First-principles data

Formula  Symmetry  Functional  Magnitude of the Ni quadrupole coupling constant [MHz]  Highest-frequency Ni NQR line [MHz]  Electric field gradient V_zz at Sb [×10²¹ V/m²]  Sb quadrupolar asymmetry parameter η_Q  Magnitude of the Sb quadrupole coupling constant [MHz]  Highest-frequency Sb NQR line [MHz]
LaNiSb  I41md, #109  r²SCAN  26.3  13.2  -2.04  0.47  26.8  7.74